Computed values

We ran DFT-PBE on a v_Ge[0] center in ordered Ge0.5Sn0.5O2 [P21/c] (36-atom supercell, elemental reference states) and found that its formation energy is 11.17 eV.
When a Hf_Sb[0] center in HfSb2SrTe2 [P4mm] (24-atom supercell, elemental reference states) is calculated with PET-OMat-S (machine-learned potential), the formation energy is -0.03 eV.
When an Al_In[0] center (next to 4 As) in Al2As3In3P2 [Cm] (30-atom supercell, elemental reference states) is calculated with DFT-PBE, the formation energy is -0.67 eV.
When a B_i[0] center in In3Ni2 [P-3m1] (In-rich limit, 30-atom supercell) is calculated with DFT (r2SCAN), the formation energy is 2.63 eV.
When a v_Hg[0] center (next to 3 Se and 1 Te) in ordered HgSe0.5Te0.5 [R3m] (28-atom supercell, elemental reference states) is calculated with DFT-PBEsol, the formation energy is 1.58 eV.
We ran DFT-PBEsol on a v_Al[0] center (next to 2 As and 2 Sb) in Al3As2Ga4InSb6 [Pm] (32-atom supercell, elemental reference states) (remark: doubtful) and found that its formation energy is 2.30 eV.
We ran DFT-PBE on a v_Al[0] center in AlAs2In2Sb [Imm2] (30-atom supercell, elemental reference states) and found that its formation energy is 2.77 eV.
When a v_Si[0] center in ordered Ge1.5Si1.5N4 [R-3m] (28-atom supercell, elemental reference states) is calculated with DFT-PBEsol, the formation energy is 9.80 eV.
When a neutral S vacancy (site 2 of 2) in Sn2S3Se [Ima2] (24-atom cell, from the pure elements) is calculated with DFT-PBEsol (remark: doubtful: it includes the strain energy of another functional's geometry), the formation energy is 1.47 eV.
When a v_Ti[0] center (next to 2 C and 4 N) in CN2Ti3 [P21/m] (24-atom supercell, elemental reference states) is calculated with DFT (LDA), the formation energy is 5.75 eV.
We ran MACE-MPA-0 (machine-learned potential) on a neutral Ti vacancy in rock-salt TiN [Fm-3m] (32-atom cell, N-rich) and found that its formation energy is 0.02 eV.
We ran PBE+D3(BJ) on a v_Cu[0] center in Cu2IN [I-4m2] (36-atom supercell, elemental reference states) (remark: doubtful: it includes the strain energy of another functional's geometry) and found that its formation energy is 1.09 eV.
When an Al_Ga[0] center in Al2GaN3 [Cmc21] (48-atom supercell, elemental reference states) is calculated with WC (remark: doubtful: it includes the strain energy of another functional's geometry), the formation energy is -1.88 eV.
We ran revPBE on a neutral In vacancy in InGaPSb [R3m] (28-atom cell, from the pure elements) (remark: doubtful: it includes the strain energy of another functional's geometry) and found that its formation energy is 0.38 eV.
When a neutral Li interstitial in zinc-blende SiGe [F-43m] (54-atom cell, Si-rich) is calculated with DFT-PBEsol, the formation energy is 0.17 eV.
We ran DFT-PBE on an In_Sc[0] center (site 3 of 3) in InN6Sc5 [P2/m] (24-atom supercell, elemental reference states) and found that its formation energy is 4.62 eV.
When a Li_i[0] center in CdO6Zn5 [P3m1] (36-atom supercell, elemental reference states) is calculated with DFT-PBE, the formation energy is -0.46 eV.
We ran DFT (LDA) on a v_O[0] center (next to 2 Pt and 1 Rh) in O4PtRh [Cmmm] (24-atom supercell, elemental reference states) (remark: doubtful: it includes the strain energy of another functional's geometry) and found that its formation energy is 3.31 eV.
We ran MACE-MPA-0 (machine-learned potential) on an Y_i[0] center in O5ScSiY [C2] (32-atom supercell, elemental reference states) and found that its formation energy is 2.91 eV.
We ran DFT (r2SCAN) on a v_Sn[0] center in α-Sn [Fd-3m] (32-atom supercell, elemental reference states) (remark: doubtful: it includes the strain energy of another functional's geometry) and found that its formation energy is 2.30 eV. In experiments on Sn (β, I41/amd), the vacancy formation energy is 0.51 eV.
We ran MACE-MPA-0 (machine-learned potential) on a neutral O vacancy (site 3 of 3) in B-Ta2O5 [C2/c] (28-atom cell, Ta-rich) and found that its formation energy is 1.39 eV.
When a Zr_i[0] center in rock salt CZr [Fm-3m] (C-rich limit, 32-atom supercell) is calculated with SevenNet-0 (machine-learned potential), the formation energy is 9.60 eV.
When an In_i[0] center in Cu2GaInTe4 [I-4] (32-atom supercell, elemental reference states) is calculated with DFT (LDA) (remark: doubtful: it includes the strain energy of another functional's geometry), the formation energy is 1.46 eV.
We ran DFT-PBEsol on a v_W[0] center (site 3 of 3) in ordered W0.75Mo0.25O3 [P4] (32-atom supercell, elemental reference states) and found that its formation energy is 17.04 eV.
When a La_In[0] center in In3La [Pm-3m] (La-rich limit, 32-atom supercell) is calculated with PET-MAD-S 1.6 (machine-learned potential), the formation energy is -0.55 eV.
When a v_S[0] center (next to 1 Mo and 2 W) in a sheet of ordered Mo0.5W0.5S2 (36-atom supercell, elemental reference states) is calculated with DFT-PBE (remark: doubtful: it includes the strain energy of another functional's geometry), the formation energy is 2.69 eV.
We ran DFT-PBEsol on a v_Te[0] center (next to 1 Ga and 3 Li) in GaLiTe2 [R3m] (28-atom supercell, elemental reference states) and found that its formation energy is 0.60 eV.
When a W_i[0] center in 2H-S2W (S-rich limit, 24-atom supercell) is calculated with rev-vdW-DF2, the formation energy is 6.71 eV.
We ran DFT-PBEsol on a neutral F interstitial in In4AsN3 [P-43m] (32-atom cell, from the pure elements) and found that its formation energy is -2.36 eV.
We ran DFT (r2SCAN) on a S_Te[0] center (site 1 of 3) in a sheet of BiS3Sb3Te3 (20-atom supercell, elemental reference states) and found that its formation energy is -0.14 eV.
When a v_Al[0] center (4-fold site) in Al4O8Si [C2/m] (26-atom supercell, elemental reference states) is calculated with DFT-PBEsol, the formation energy is 12.08 eV.
When a v_Ni[0] center in F4MnNi [Cmmm] (24-atom supercell, elemental reference states) is calculated with DFT-PBEsol, the formation energy is 0.14 eV.